[transition-state theory on r2SCAN+rVV10] bare W(110) surface, reaction Hf(NMe2)4 → Hf(NMe2)3* + NMe2* (Hf(NMe2)4 = tetrakis(dimethylamido)hafnium) at a full inhibitor layer of HCOOH (bound by HCOOH → CHO2* + ½ H2; 7.4 per nm²), 1.48 nm² cell, gas at 10 Pa (remark: not checked against measurements; from a constrained structure, not a true saddle; the final products' energy is unknown; the inhibitors move aside, over an unknown barrier; with estimated vibrations): log10 of net reaction events per site per second at 150 °C, disregarding competing reactions = -37.0, log10 of net reaction events per site per second at 250 °C, disregarding competing reactions = -31.3, log10 of net reaction events per site per second at 350 °C, disregarding competing reactions = -27.4
[transition-state theory on rev-vdW-DF2//r2SCAN+rVV10] amorphous SiO₂ with 4.1×10¹⁴ OH/cm², reaction MoOF4 → MoOF3* + F* at a full inhibitor layer of bis(dimethylamino)dimethylsilane (bound by SiMe2(NMe2)2 + H* → SiC4H12N* + C2H7N; 2.1 per nm²), less one molecule per cell,, 1.45 nm² cell, gas at 10 Pa (remark: not checked against measurements; one patch of a glass that a learned potential made; the product can fall back, so it assumes a further step that takes 1 s; the reference layer relaxed to a lower form; the slab has a lower form; with estimated vibrations): log10 of net reaction events per site per second at 250 °C, disregarding competing reactions = -12.6, log10 of net reaction events per site per second at 400 °C, disregarding competing reactions = -10.0, log10 of net reaction events per site per second at 550 °C, disregarding competing reactions = -9.9
[transition-state theory on rev-vdW-DF2//r2SCAN+rVV10] bare Ru(0001) surface, reaction TiCl4 → TiCl4* (between the inhibitors) at a full inhibitor layer of butanethiol (bound by BuSH → C4H9S* + ½ H2; 5.7 per nm²), less one molecule per cell,, 1.57 nm² cell, gas at 10 Pa (remark: not checked against measurements; each molecule is taken to wait as the bound ion; from a constrained structure, not a true saddle; the adsorbed precursor is ionized, so this holds only at about one per cell; the inhibitors move aside, over an unknown barrier; the top may be a constrained point on the way into the layer; with estimated vibrations): log10 of net reaction events per site per second at 150 °C, disregarding competing reactions = -1.6, log10 of net reaction events per site per second at 250 °C, disregarding competing reactions = -1.3, log10 of net reaction events per site per second at 350 °C, disregarding competing reactions = -1.1
[transition-state theory on HSE06-D3(BJ)//r2SCAN+rVV10] amorphous Si3N4 with 4.3 NH2 and 4.3 NH per nm², reaction NH2* + nPrCOOH → C4H7O2* + NH3 (nPrCOOH = butanoic acid), 1.16 nm² cell, gas at 10 Pa (remark: r2SCAN+rVV10 missed its lab check on sticking probabilities; its edge-sharing tetrahedra may be unusually reactive; one patch of a glass that a learned potential made; the slab has a lower form): log10 of net reaction events per site per second at 150 °C, disregarding competing reactions = 0.0, log10 of net reaction events per site per second at 250 °C, disregarding competing reactions = 0.0, log10 of net reaction events per site per second at 350 °C, disregarding competing reactions = -0.2, log10 of net reaction events per site per second at 450 °C, disregarding competing reactions = -0.2